First-principles data

unsupported 12-cation-layer HfO<sub>2</sub> (112) slab cleaved from the tetragonal P42/nmc phase, symmetry-restricted bare slab, Miller indices for a 3.6 × 3.6 × 5.2 Å cell; LDA on r²SCAN+rVV10 geometries (remark: not checked against measurements); energy of the crystal that it was cut from relative to the bulk monoclinic (P21/c) phase 114.6 meV per cation
vacuum-separated ZrO<sub>2</sub> (001) slab containing 4 cation planes and constructed from the non-centrosymmetric orthorhombic structure (space group Pca2_1), polar axis along c, 1×2 supercell, 1 O²⁻ transferred from the negative to the positive surface per 53 Å²; r²SCAN on r²SCAN+rVV10 geometries (remark: not checked against measurements); energy of the crystal that it was cut from relative to the bulk monoclinic (P21/c) phase 50.0 meV per cation
a free-standing (112) film of 12 cation layers cut from tetragonal (P42/nmc) Hf0.5Zr0.5O2, indexed on a 3.6 × 3.6 × 5.2 Å cell, Hf and Zr in alternate planes, bare; LDA on r²SCAN+rVV10 geometries (remark: not checked against measurements); energy of the crystal that it was cut from relative to the bulk monoclinic (P21/c) phase 84.7 meV per cation